DFT results

formula & system & method & remark & reaction energy between isolated reactants and isolated products [eV] \\
\hline
a-HfO2 slab with 6.7 surface OH per nm² & reaction [C4H9S]* + HfCpCl3 → Cl* + [C4H9S]Hf(C5H5)Cl2 (HfCpCl3 = trichloro(cyclopentadienyl)hafnium) at a full inhibitor layer of butanethiol (bound by BuSH + OH* → C4H9S* + H2O; 3.3 per nm²), in-plane cell area 1.19 nm² & r2SCAN+rVV10 & not checked against measurements; one patch of a glass that a learned potential made & 0.15 \\